DFT results

| Crystal | Space group | Case | Method | Remark | Result |
|---|---|---|---|---|---|
| AuGa2 | P4/mmm, tetragonal | - | GGA-PBE | - | DOS near EF (about ±0.2 eV) 0.343 states/eV per atom |
| GaSbI | P-3m1, trigonal | - | vdW-DF-C09 | - | DOS near EF (about ±0.2 eV) 0.386 states/eV per atom |
| Ni3Cu2Al5 | P4/mmm, tetragonal | +3% strain applied along the [110] axis | GGA-PBEsol | doubtful: the k-mesh, or the interpolation on it, may be too coarse | DOS near EF (about ±0.2 eV) 0.258 states/eV per atom |
| As2OTe2 | P4/nmm, tetragonal | - | SCAN | doubtful | DOS near EF (about ±0.2 eV) 0.134 states/eV per atom |
| PtNiAl2 | Pmn2_1, orthorhombic | -3% isotropic strain within the (100) plane | GGA-PBE | - | DOS near EF (about ±0.2 eV) 0.329 states/eV per atom; E(ε) − E(0) 17.07 meV atom⁻¹; average of the two in-plane principal stresses (tension taken as positive) -7.041 GPa |
| TaNbCo6 | P4/mmm | +1.6% biaxial strain in the (001) plane | LDA | - | DOS near EF (about ±0.2 eV) 1.112 states/eV per atom |
| ScSb | Fm-3m, cubic | same cell size and shape as ScBi | GGA-PBE | - | DOS near EF (about ±0.2 eV) 0.185 states/eV per atom; Fermi-surface average of vF 6.043 10⁵ m/s; VRH shear modulus G 30.49 GPa; Young's modulus (Voigt–Reuss–Hill average) 75.71 GPa; c11 108.1 GPa; c12 19.18 GPa |
| Co7Cu | C2/m, monoclinic | -0.5% strain applied along the [001] axis | vdW-DF-C09 | - | DOS near EF (about ±0.2 eV) 1.115 states/eV per atom; spin polarization near the Fermi level -71.24 %; largest local spin magnetic moment μ_spin 1.594 μB |
| ZrTiSi2 | Pmc21 | +2.4% biaxial strain in the (001) plane, other dimensions held | LDA | - | DOS near EF (about ±0.2 eV) 0.313 states/eV per atom |
| PtPdNi2Si4 | Pm, monoclinic | -1% isotropic strain within the (100) plane | SCAN | - | DOS near EF (about ±0.2 eV) 0.252 states/eV per atom |
| Ir2PtNiSi4 | Pm, monoclinic | - | AM05 | - | DOS near EF (about ±0.2 eV) 0.230 states/eV per atom |
| AuSbAsCl | P3m1, trigonal | - | PBE+D3(BJ) | - | DOS near EF (about ±0.2 eV) 0.409 states/eV per atom |